Computed values

## rhombohedral Rb2O (R-3m, #166)
HSE06 results
E_f: -0.8 eV atom⁻¹
experiment: Rb2O (Fm-3m): formation enthalpy = -339 kJ/mol (298 K)

## orthorhombic HfGeSeTe3 (Cmc2_1, #36)
PET-OMat-S+D3(BJ) (machine-learned potential) results
E_f: -0.6 eV atom⁻¹

## Ga2AsPO6 (R3m)
vdW-DF2 results
remark: doubtful: it includes the strain energy of another functional's geometry
E_f: -1.4 eV atom⁻¹

## monoclinic FeYC2 (Cc, #9)
PBEsol results
E_f: -0.4 eV atom⁻¹

## trigonal Ba2Cl3Br (P-3m1, #164)
SevenNet-0 (machine-learned potential) results
E_f: -2.5 eV atom⁻¹

## orthorhombic AgScSrTe3 (Cmcm, #63)
LDA results
remark: doubtful: it includes the strain energy of another functional's geometry
E_f: -1.1 eV atom⁻¹

## CoPt6Mn5 (Cmmm)
r²SCAN results
remark: doubtful: it includes the strain energy of another functional's geometry
E_f: -0.6 eV atom⁻¹

## rhombohedral MoTaCN (R-3m, #166)
TPSS results
remark: doubtful: it includes the strain energy of another functional's geometry
E_f: -0.4 eV atom⁻¹

## monoclinic ZnSr2O2Cl2 (C2/m, #12)
HSE06 results
E_f: -2.4 eV atom⁻¹

## orthorhombic Mg5SSe4 (Immm, #71)
MS2 results
E_f: -1.4 eV atom⁻¹

## parascandolaite (MgKF3)
AM05 results
E_f: -3.2 eV atom⁻¹

## tetragonal AlZnCo2Pd2Ti2 (P-4m2, #115)
SevenNet-0 (machine-learned potential) results
E_f: -0.6 eV atom⁻¹

## tetragonal Re3Ge (I4/mmm, #139)
optB88-vdW results
remark: doubtful: it includes the strain energy of another functional's geometry
E_f: 0.5 eV atom⁻¹

## Fe7Pt (P4/mmm)
PBEsol results
E_f: 0.0 eV atom⁻¹

## rhombohedral Mo2W2Nb3 (R-3m, #166)
HSE06 results
E_f: -0.1 eV atom⁻¹

## rhombohedral In2Ge3S3Te3 (R3m, #160)
HSE06 results
remark: doubtful: it includes the strain energy of another functional's geometry
E_f: -0.2 eV atom⁻¹